Crystal, Symmetry, Functional, Remark, Result, experimental value
Co2 Mo2 W1, I4mm, DFT-r2SCAN, -, calculated VBM–CBM gap 0.0 eV, -
Ta1 Ti2 W5, P4_2/mmc, PET-MAD-S 1.6 (machine-learned potential), -, Hill-averaged shear modulus G_H 65.89 GPa; Hill-averaged Young's modulus 178.5 GPa; stiffness matrix element C11 279.1 GPa; stiffness matrix element C12 165.8 GPa; stiffness matrix element C13 168.1 GPa; stiffness matrix element C33 278.7 GPa, -
Cu2 Ge2 U1, I4/mmm, r²SCAN+SOC, -, magnetic moment 0.5 μB per atom, saturation moment per atom 0.176 μB
Ag4 Se5 Te1, I4/m, MACE-MPA-0 (machine-learned potential), -, Hill-averaged shear modulus G_H 17.37 GPa; Hill-averaged Young's modulus 46.62 GPa; stiffness matrix element C11 70.85 GPa; stiffness matrix element C12 31.91 GPa; stiffness matrix element C13 34.65 GPa; stiffness matrix element C33 106.4 GPa, -
Ca1 La1 P1 Te1, R3m, SG4, -, formation energy -1.5 eV per atom, -
Al1 Cu1 O5 Sc2, P3m1, MS2, doubtful: it includes the strain energy of another functional's geometry, formation energy -2.7 eV per atom, -
HfInTe2, R-3m, mBEEF, -, DOS within ~0.2 eV of E_F 0.528 states/eV per atom; ⟨v_F⟩ 5.808 10⁵ m/s, -
Ag2GeS2Te, Imm2, DFT-HSE06, -, calculated E_g (direct) 1.047 eV, -